Calculated properties

1. ZrPtS4 (P2/m): MACE-MPA-0+D3(BJ) (machine-learned potential) volume per atom 20.3 A^3/atom
2. Fe3Co3Ni (I4mm), +2.4% biaxial strain in the (110) plane, other dimensions held: DFT-PBEsol N(E) within ~0.2 eV of EF 0.947 states/eV per atom, spin polarisation of the electronic states near the Fermi level -53.77 %, largest local magnetic moment (spin contribution) 2.601 μB, strain energy 16.29 meV/atom, ⟨σ∥⟩ (tension positive) 9.526 GPa
3. Ca4AgTiN2 (Amm2), on the lattice of Ca4AgSnN2: DFT (LDA) magnetic moment 0.37 μB/atom
4. PuGa3 (Pm-3m): DFT-PBEsol N(E) within ~0.4 eV of EF 1.090 states/eV per atom, isotropic shear modulus μ (Hill approximation) 60.69 GPa, VRH Young's modulus 147.9 GPa, maximum zone-centre vibrational frequency of the computational cell 191.4 cm-1, largest local magnetic moment (spin contribution) 4.843 μB, VRH Poisson's ratio 0.218
5. YLuNi2In4 (Amm2): SG4 (remark: doubtful) N(E) within ~0.2 eV of EF 0.449 states/eV per atom
6. HfAgZn2 (Fm-3m), on the lattice of LaAgZn2: DFT-PBEsol calculated bandgap 0.00 eV
7. Mo3Ru3AgAl (Pmm2), sheared by +3% between the [010] and [001] axes: DFT-HSE06 N(E) within ~0.2 eV of EF 0.654 states/eV per atom, strain energy 1.558 meV/atom, shear stress 1.107 GPa
8. Ba3Sr3Pb2SbGe3 (C2): MS-B86bl N(E) within ~0.4 eV of EF 0.517 states/eV per atom